At the r2SCAN level, a Ga atom (bonded to 4 O; to 5 O without the defect; 2.43 Å from the defect) at an O vacancy (charge +2; the missing O was bonded to 2 Ga and 2 Zn; nearest metals Zn at 2.1 Å, Ga at 2.3 Å, Ga at 2.4 Å, Zn at 2.4 Å and Ga at 2.9 Å) in underdense amorphous InGaZnO$_4$ of density 5.53 g/cm³ (remark: such values missed their lab check; a learned potential made the glass) shows a nuclear quadrupole coupling constant C_Q of ⁷¹Ga of 11.6 MHz and an EFG asymmetry parameter η of 0.17.